Computed values

DFT-PBE run on SnMg2SiO6 (space group R3) finished: elastic constant C33 = 248.2 GPa, elastic constant C44 = 70.51 GPa, Poisson's ratio (Hill average) = 0.260, longitudinal speed of sound in a polycrystal = 7.622 km/s, transverse speed of sound in a polycrystal = 4.341 km/s, elastic Debye temperature = 660.2 K
DFT-PBEsol run on Pb2CuZr (space group P4/nmm) finished: elastic constant C33 = 133.2 GPa, elastic constant C44 = 21.66 GPa, Poisson's ratio (Hill average) = 0.343, longitudinal speed of sound in a polycrystal = 3.432 km/s, transverse speed of sound in a polycrystal = 1.677 km/s, elastic Debye temperature = 202.8 K